Computed values

formula, case, theory, remark, "Si 2p3/2 BE (vs. E_vac of the adsorbate-free surface, one-point calibration to experiment) [eV]", XPS chemical shift of Si 2p3/2 from the substrate component [eV], ΔBE_initial(Si 2p3/2) vs. substrate peak [eV], final-state (screening) contribution to the Si 2p3/2 binding energy shift from the substrate line [eV]
dehydrated amorphous SiO2 surface exposing strained silicon atoms and bearing 1.4 free OH groups per square nanometer, "surface Si atom (bonded to 3 O, and to F of the adsorbate; 1.2 Å below the adsorbate-free surface's top heavy atom) beside reacted F2 (split into 2 × F (on Si)), adsorbed at an areal density of 0.69/nm²", r²SCAN ΔSCF on r²SCAN+rVV10 geometries, "its lab check passed, but had no case like this; one small patch, and a learned potential made the glass; the surface is metastable, as it has a lower form; other products may be lower", 109.22, 0.41, 0.09, 0.32